Within PET-OMat-S (machine-learned potential), intermetallic MgCoGa (space group P4/nmm) is found to have a shear modulus (Hill average) of 29.90 GPa, a Young's modulus (Hill average) of 79.10 GPa, an elastic constant C11 of 130.2 GPa, an elastic constant C12 of 40.81 GPa, an elastic constant C13 of 48.29 GPa and an elastic constant C33 of 134.2 GPa.
ordered In0.5Ga0.5BN2 (space group I-42m) was studied in MACE-MPA-0 (machine-learned potential), where its shear modulus (Hill average) equals 108.6 GPa, its Young's modulus (Hill average) equals 279.6 GPa, its elastic constant C11 equals 296.4 GPa, its elastic constant C12 equals 159.1 GPa, its elastic constant C13 equals 173.6 GPa and its elastic constant C33 equals 384.1 GPa.
intermetallic Mn2PdAu3 (space group Cmmm) was studied in PET-OMat-S (machine-learned potential) (remark: doubtful: it relaxed to a cell whose proportions differ from the given one's by over 8%), where its shear modulus (Hill average) equals 36.68 GPa, its Young's modulus (Hill average) equals 100.3 GPa, its Poisson's ratio (Hill average) equals 0.367, its longitudinal speed of sound in a polycrystal equals 3.587 km/s, its transverse speed of sound in a polycrystal equals 1.645 km/s and its elastic Debye temperature equals 216.9 K.
AuCu2Al (space group P4/mmm) was studied in EAM (force field), where its shear modulus (Hill average) equals 34.05 GPa, its Young's modulus (Hill average) equals 92.86 GPa, its elastic constant C11 equals 147.1 GPa, its elastic constant C12 equals 99.56 GPa, its elastic constant C13 equals 102.2 GPa and its elastic constant C33 equals 123.8 GPa.